Simulation summary

When Nb4CuTe8 (F-43m) (on the lattice of V4CuTe8) is calculated with PET-OMat-S (machine-learned potential), the polycrystalline longitudinal sound velocity is 3.598 km s⁻¹, the speed of sound (shear waves, polycrystal) is 1.423 km s⁻¹ and the Debye characteristic temperature from elastic data is 163.6 K.
When Ir7Hg (Fm-3m) is calculated with PBEsol, the atomic volume is 14.7 Å³/atom.
When D03-ordered Fe3Al (+1% biaxial strain in the (111) plane) is calculated with PBEsol, the a-axis length is 5.692 Å, the density is 7.008 g/cc, the mean nearest-neighbour (NN) spacing is 2.440 Å, the smallest first-neighbour distance of aluminum is 2.444 Å, the first-shell Al bond distance (max.) is 2.471 Å and the out-of-plane strain normal to (111) is -0.417 %. In the lab, unstrained Fe3Al (DO3, Fm-3m) shows a = 5.78 Å (quoted for 25-35 at.% Al) and a density of 6720 kg/m³ (nominal Fe3Al, alloy listed with about 2.5 wt% Cr and 1 wt% Nb).
We ran r2SCAN on La2RhCd4Ge2 (I4/mmm) and found that its density of states N(E) averaged over approximately E_F ± 0.2 eV is 0.434 states/eV per atom.
We ran HSE06+D3 on HCl (Pnma) (at 6 GPa) and found that its calculated smallest direct gap is 6.791 eV and its direction-averaged hole mass m_h (harmonic mean) is 1.011 m₀.
We ran PET-OMat-S (machine-learned potential) on intermetallic HfFe4Cu (F-43m) (remark: without LO-TO splitting) and found that its highest phonon wavenumber at q = 0 (without LO–TO splitting) is 359 cm^-1.
We ran rev-vdW-DF2 on HfTi3Si4 (hafnium titanium silicide) (Pmmm) and found that its density of states N(E) averaged over approximately E_F ± 0.2 eV is 0.565 states/eV per atom.
When Si6CSn4Ge (P1) (-1.5% biaxial strain in the (010) plane) is calculated with PBEsol, the density of states N(E) averaged over approximately E_F ± 0.4 eV is 0.113 states/eV per atom, the energy relative to the unstrained structure is 5.170 meV per atom and the mean in-plane stress σ_∥ (positive = tensile) is -2.478 GPa.
When SeOCl2 (Pca21) is calculated with HSE06+D3, the atomic volume is 25.9 Å³/atom.
When Ni3Ga2Se2 (nickel gallium selenide) (R-3m) is calculated with vdW-DF-cx, the calculated energy gap is 0.00 eV.
We ran HSE06+D3(BJ) on MgCdSn4O6 (magnesium cadmium tin oxide) (Pm) (-2% biaxial strain in the (001) plane) and found that its calculated smallest direct gap is 1.813 eV.
When Mo4S6TeSe (P1) is calculated with HSE06+D3(BJ), the calculated energy gap is 1.32 eV.